Calculated properties

Formula; Theory; Remark; Result
gas-phase reaction SiH2I2 → SiHI + HI; ωB97M(2)//PBE0-D3(BJ); "the same calculation in ωB97M-V missed its lab check on main-group barriers; the saddle lies below the separated products"; ΔH‡ at 298 K for one step 246.4 kJ/mol
Zn(C2H5)2 + N2H4 → Zn(NH2NH)(C2H5) + C2H6 (gas-phase protonolysis); PBE0-D3(BJ)//ωB97X-D3(BJ); the same calculation in ωB97M-V missed its lab check on activation energies; singlet TS enthalpy relative to isolated reactants (T = 298 K) 85.4 kJ/mol